Calculated properties

PET-OMat-S (machine-learned potential) run on orthorhombic NbW [Cmmm], +1.5% [010] uniaxial strain (remark: without LO-TO splitting) finished: highest zone-center phonon frequency = 217 cm⁻¹
HSE06 run on rhombohedral Cd2Sn2SSe3 [R3m], (10-10)-plane biaxial strain: +2% finished: calculated band gap = 0.26 eV
Stillinger-Weber (force field) run on W2SSe3, 2D slab, uniaxially strained in-plane by +2%, normal to a shortest lattice vector finished: energy relative to the unstrained cell = 4.667 meV/atom, uniaxial stress, positive in tension = 2.423 N/m
HSEsol run on cubic YF3 [Pm-3m] finished: calculated band gap = 9.28 eV
r2SCAN run on SrSc2TiO6 [R32] finished: mean electron effective mass = 1.21 electron masses
PBEsol run on monoclinic W3MoSi8 [P2/m], +2.4% [001] uniaxial strain finished: longest distance from W to its first shell of neighbours = 2.671 Å, mean transverse strain = -0.352 %
PET-OMAD-S (machine-learned potential) run on trigonal In5AlAs2Sb4 [P3m1] finished: formation energy = -0.10 eV per atom
PBE+D3(BJ) run on tetragonal PdAs2 [I4/mmm], (001)-plane biaxial strain: -1.2% finished: density of states within about 0.2 eV of the Fermi level = 0.415 states/eV per atom, mean Fermi velocity = 7.781 10⁵ m/s, energy relative to the unstrained cell = 2.069 meV/atom, mean in-plane stress, positive in tension = -1.574 GPa
PBEsol run on Ni2SO [P4/mmm] (remark: doubtful) finished: density of states within about 0.2 eV of the Fermi level = 0.811 states/eV per atom, mean Fermi velocity = 4.752 10⁵ m/s
PBE run on hexagonal Lu [P63/mmc] finished: density of states within about 0.2 eV of the Fermi level = 1.635 states/eV per atom, mean Fermi velocity = 3.056 10⁵ m/s
LDA run on IrCoAl4 [P4/mmm] finished: formation energy = -0.57 eV per atom
PBE run on MoSTe, sheet finished: lowest optical phonon at the zone centre (negative if imaginary) = 157.3 cm⁻¹
LDA run on rhombohedral In2TeSe [R3m] finished: elastic constant C44 = 13.83 GPa, Poisson's ratio (Hill average) = 0.275
GFN1-xTB (tight binding) run on orthorhombic Pb4SSe3 [Imma] (remark: doubtful: the cells may differ in a second way, such as a distortion that only some of them made, so their differences needn't come from the stated change) finished: energy relative to the Pmm2 order = 1.139 meV/atom
WC run on trigonal Zn6O4SeS [P-3m1] finished: density of states within about 0.4 eV of the Fermi level = 0.098 states/eV per atom
r2SCAN run on orthorhombic GeSiO4 [Fmmm] finished: mean electron effective mass = 0.54 electron masses
PET-OMAD-S (machine-learned potential) run on orthorhombic GeSi15 [Amm2], (010)-plane biaxial strain: -0.8% finished: energy relative to the unstrained cell = 1.429 meV/atom, mean in-plane stress, positive in tension = -1.421 GPa
rev-vdW-DF2 run on tetragonal CuSn2SbBr8 [P4mm] finished: lattice constant a = 5.412 Å, lattice constant c = 13.13 Å, density = 4.586 g/cm³, mean distance to the nearest neighbour = 2.778 Å
PBEsol run on tetragonal BaCaRu2O6 [I-42m] (remark: doubtful: it includes the strain energy of another functional's geometry) finished: formation energy = -1.96 eV per atom
WC run on trigonal Na3BrI2 [P-3m1] finished: formation energy = -1.59 eV per atom
PBE run on Cs5NaSe3 [P-62m] (remark: doubtful) finished: hole mass (harmonic mean over directions) = 0.921 m_e
PBE run on monoclinic TiSiO4 [P2] finished: lowest optical phonon at the zone centre (negative if imaginary) = 29.68 cm⁻¹
LDA run on 8H-ZnS [P63mc], at 4 gigapascals finished: mean electron effective mass = 0.18 electron masses [measured: ZnS (phase not stated) at ambient pressure: electron mass 0.27 m_e]
GFN1-xTB (tight binding) run on Ti4CN3 [Pmmm], -3% biaxial strain in the (010) plane finished: energy relative to the unstrained cell = 23.63 meV/atom, mean in-plane stress, positive in tension = -14.37 GPa